Calculated properties

Formula  Case  Method  Remark  Classical e⁻ capture barrier (CCD curve crossing, q_initial = 0) [eV]  Marcus barrier for electron capture in charge state 0 [eV]
m-HfO2  phosphorus at the hafnium position, net spin 1 μB at charge 0 and 0 μB at charge -1  r²SCAN  one charge is never the lowest (negative U); such barriers missed their lab check, and real ones can be far lower  0.35  0.40